Ga2Al5P4As3 (R3m), +1% biaxial strain in the (10-10) plane
functional: PET-OMAD-S (machine-learned potential)
strain energy: 1.842 meV atom⁻¹
mean in-plane stress (negative in compression): 1.400 GPa

tetragonal Fe₂Co₃Cu₃ (P4̄m2, #115), +1% [110] uniaxial strain
functional: EAM (force field)
strain energy: 0.436 meV atom⁻¹
σ (uniaxial, tension positive): 1.079 GPa

γ-Li₃PO₄, biaxial ε∥ = +1%, (010) plane
functional: r2SCAN meta-GGA
strain energy: 0.726 meV atom⁻¹
mean in-plane stress (negative in compression): 1.190 GPa

tetragonal Ti₂FeIr₂CuGa₂ (P4̄m2, #115), ε_biax = -1.5% in the (001) plane, all other strains zero
functional: DFT (PBEsol)
remark: doubtful
strain energy: 8.797 meV atom⁻¹

vysotskite (PdS), +2.4% [100] uniaxial strain
functional: BEEF-vdW
strain energy: 2.804 meV atom⁻¹
σ (uniaxial, tension positive): 2.158 GPa

orthorhombic BaCaPb (Pnma, #62), ε_biax = -1.5% in the (100) plane, all other strains zero
functional: r2SCAN meta-GGA
strain energy: 4.519 meV atom⁻¹
mean in-plane stress (negative in compression): -1.121 GPa

cubic CuBC₄N₄ (P4̄3m, #215), biaxial ε∥ = +2%, (110) plane
functional: PET-OMat-S (machine-learned potential)
strain energy: 1.960 meV atom⁻¹
mean in-plane stress (negative in compression): 1.151 GPa

trigonal Bi₂SbTe₃ (P3̄m1, #164), -3% [0001] uniaxial strain
functional: PET-OMat-S+D3(BJ) (machine-learned potential)
strain energy: 1.995 meV atom⁻¹
σ (uniaxial, tension positive): -0.685 GPa

post-perovskite MgGeO₃, biaxial ε∥ = -2%, (100) plane
functional: rigid-ion Morse (force field)
strain energy: 10.34 meV atom⁻¹
mean in-plane stress (negative in compression): -9.176 GPa

tetragonal Fe₃CoPd₂Ni₆ (P4mm, #99), biaxial ε∥ = +1%, (110) plane
functional: PET-OMat-S (machine-learned potential)
strain energy: 2.497 meV atom⁻¹
mean in-plane stress (negative in compression): 3.370 GPa

hexagonal YRu₃Si₂ (P6/mmm, #191), biaxial ε∥ = +1%, (101̄0) plane
functional: DFT (PBEsol)
strain energy: 3.142 meV atom⁻¹
mean in-plane stress (negative in compression): 3.126 GPa

La3Pt2CuIn3 (P-62m), +1.5% shear strain between [0001] and [1-100]
functional: SevenNet-l3i5 (machine-learned potential)
strain energy: 0.380 meV atom⁻¹
shearing stress: 0.334 GPa

tetragonal VCrPt₆ (P4/mmm, #123), biaxial ε∥ = +0.75%, (001) plane
functional: MACE-MPA-0 (machine-learned potential)
strain energy: 1.746 meV atom⁻¹
mean in-plane stress (negative in compression): 2.414 GPa

monoclinic PdPt₄ (C2/m, #12), +1% [010] uniaxial strain
functional: SevenNet-l3i5 (machine-learned potential)
strain energy: 0.757 meV atom⁻¹
σ (uniaxial, tension positive): 1.507 GPa

orthorhombic Fr₃KBr₄ (Cmmm, #65), -1.5% [010] uniaxial strain
functional: DFT (PBEsol)
strain energy: 1.128 meV atom⁻¹
σ (uniaxial, tension positive): -0.501 GPa

monoclinic Cu₂InGa₄ (C2/m, #12), biaxial ε∥ = -1.5%, (100) plane
functional: DFT (PBEsol)
remark: doubtful
strain energy: 2.505 meV atom⁻¹

La2YScO6 (P21/c), +0.8% biaxial strain in the (001) plane
functional: MACE-MPA-0+D3(BJ) (machine-learned potential)
strain energy: 1.476 meV atom⁻¹
mean in-plane stress (negative in compression): 2.057 GPa

rhombohedral V₃Mo₂ (R3̄m, #166), -1.5% [112̄0] uniaxial strain
functional: PET-OMat-S (machine-learned potential)
strain energy: 1.003 meV atom⁻¹
σ (uniaxial, tension positive): -1.601 GPa

Zn8S5Se2Te (P3m1), -0.75% biaxial strain in the (0001) plane
functional: PET-OMAD-S (machine-learned potential)
strain energy: 1.035 meV atom⁻¹
mean in-plane stress (negative in compression): -1.066 GPa

Ba2SnIn (Cm), -1.5% uniaxial strain along [100]
functional: PET-MAD-S 1.6 (machine-learned potential)
strain energy: 0.989 meV atom⁻¹
σ (uniaxial, tension positive): -0.473 GPa

monoclinic Fe₂Pt₃Pd₇ (C2/m, #12), under +5.4% shear between [010] and [100]
functional: MACE-MPA-0 (machine-learned potential)
strain energy: 11.53 meV atom⁻¹
shearing stress: 4.526 GPa

tetragonal MgCd₂Hg₂Se₅ (I4̄m2, #119), biaxial ε∥ = +1.6%, (001) plane
functional: DFT (PBEsol)
strain energy: 1.683 meV atom⁻¹
mean in-plane stress (negative in compression): 0.617 GPa

monoclinic W₂MoCo₂Ni₇ (C2/m, #12), biaxial ε∥ = -4.5%, (010) plane
functional: EAM (force field)
strain energy: 24.51 meV atom⁻¹
mean in-plane stress (negative in compression): 1.002 GPa

tetragonal BaMoS₄ (I4₁/a, #88), biaxial ε∥ = +2.4%, (001) plane
functional: r2SCAN meta-GGA
strain energy: 4.411 meV atom⁻¹
mean in-plane stress (negative in compression): 1.036 GPa

CoNi3Se4 (P-43m), -0.5% biaxial strain in the (110) plane
functional: DFT-LDA
strain energy: 0.226 meV atom⁻¹
mean in-plane stress (negative in compression): -0.444 GPa

tetragonal Cu₂CrSe₄ (I4̄2m, #121), +1% [001] uniaxial strain
functional: r2SCAN+rVV10
strain energy: 0.167 meV atom⁻¹
σ (uniaxial, tension positive): 0.311 GPa

Si3Ge7 (I-4m2), +2.4% uniaxial strain along [100]
functional: Tersoff (force field)
strain energy: 5.557 meV atom⁻¹
σ (uniaxial, tension positive): 3.413 GPa

B8 MgTe, +1% [11̄00] uniaxial strain
functional: MACE-MPA-0+D3(BJ) (machine-learned potential)
strain energy: 0.518 meV atom⁻¹
σ (uniaxial, tension positive): 0.655 GPa

HfSiO4 (I41/amd), -0.5% uniaxial strain along [001]
functional: MACE-MPA-0 (machine-learned potential)
strain energy: 0.354 meV atom⁻¹
σ (uniaxial, tension positive): -2.063 GPa

CF₄ phase II, biaxial ε∥ = +0.5%, (001) plane
functional: r2SCAN+D3(BJ)
strain energy: 0.025 meV atom⁻¹
mean in-plane stress (negative in compression): 0.079 GPa

orthorhombic KTlAu₂I₄ (I222, #23), biaxial ε∥ = -3.6%, (010) plane
functional: r2SCAN meta-GGA
strain energy: 5.501 meV atom⁻¹
mean in-plane stress (negative in compression): -0.638 GPa

orthorhombic MnRu₃ (Pmmn, #59), biaxial ε∥ = +1.2%, (001) plane
functional: PET-OMat-S (machine-learned potential)
strain energy: 5.851 meV atom⁻¹
mean in-plane stress (negative in compression): 5.705 GPa